Pt₂TiLi (P4/mmm) was studied in MACE-MPA-0 (machine-learned potential), where its mean atomic volume equals 15 A^3/atom.